Computed values

formula	case	functional	remark	result
α-cristobalite SiO2(101) with 4.9 single silanols per nm²	reaction O-H* + Pd(acac)2 → O-Pd(acac)* + Hacac (first ligand exchange), 1.63 nm² cell	r2SCAN+rVV10	this method missed its lab check on barriers; the path ends above the lowest product, and the step's own rise may be far lower	overall barrier height including desorption, max(Ej − Ei) over all states i and later states j 2.65 eV
diffusion of subsurface O toward the Si-terminated NbSi2(10-12) surface	O coverage 1.0 nm⁻², lowest-energy subsurface site (depth ≤ 2.15 Å) → lowest-energy adsorption site	r2SCAN+rVV10 on rescaled rev-vdW-DF2 geometries	not checked against measurements; the saddle leads to a state with a displaced host atom	overall activation barrier Ea (not ZPE-corrected) 0.10 eV